Computed values

| formula | functional | remark | activation energy (E$_{a}$) relative to the adsorbed reactant state [eV] |
|---|---|---|---|
| CNH(ads) → CN(ads) + H(ads) on RhAl(110) with mixed Al/Rh termination | r2SCAN+rVV10//rev-vdW-DF2 | the same calculation in rev-vdW-DF2 missed its lab check | 0.97 |